We ran DFT (r2SCAN) on monoclinic AlB12C2 (Cm) and found that its elastic constant (C44) is 225 GPa, its elastic constant (C55) is 204 GPa, its elastic constant (C66) is 183 GPa, its elastic constant (C15) is 4.4 GPa, its elastic constant (C25) is 14.1 GPa and its elastic constant (C35) is 58.6 GPa.

We ran DFT (r2SCAN) on hexagonal CaTa4S8 (P6_3/mmc) and found that its mean Bader basin volume (Ca) is 14.2 Å³, its mean Bader basin volume (Ta) is 13.0 Å³ and its mean Bader basin volume (S) is 26.0 Å³.